* Al<sub>20</sub>V<sub>2</sub>Pr [Fd-3m], neutral Pr vacancy, Pr-rich growth conditions: r²SCAN E<sub>f</sub> 2.39 eV
* α-ruthenium tetraphosphide [P2<sub>1</sub>/c], (010) slab, P-terminated, with P and Ru beneath: r²SCAN unoccupied surface-state position below the conduction band edge 0.41 eV, azimuthally averaged tensile surface stress 1.3 N/m
* TiCuAgTe<sub>3</sub> [C2/m], (40-1) slab, AgTe-terminated, with Te beneath, from the bulk band edges: HSE06 VBM depth below vacuum 4.86 eV
* m-hafnium oxide, Ba-for-Hf substitution neighboring a Sr-for-Hf substitution: r²SCAN (remark: the host may rearrange around Ba_Hf–Sr_Hf(0); the host may rearrange around Ba_Hf(0); the host may rearrange around Sr_Hf(0)) E<sub>b</sub> ((Ba<sub>Hf</sub>-Sr<sub>Hf</sub>)<sup>0</sup> from Ba<sub>Hf</sub><sup>0</sup> + Sr<sub>Hf</sub><sup>0</sup>, > 0 is attractive) 1.71 eV